First-principles data

Q: What does r2SCAN+rVV10 give for the reaction Si-O + HCl → Si-Cl + H-O of one molecule with one Si-O bond in a-SiO2 (normal density, bond-switching model) (one typical bond, r = 1.62 Å, θ(Si–O–Si) = 127°, nearest neighbors of attacked Si: 4 O, of leaving O: 2 Si) (remark: this method missed its lab check on reaction energies; the glass is a bond-switching model)?
A: The free energy change of the reaction at 25 °C with every gaseous species at 1 bar is 1.63 eV, the free energy change of the reaction at 400 °C with every gaseous species at 1 bar is 2.17 eV and the free energy change of the reaction at 900 °C with every gaseous species at 1 bar is 2.86 eV.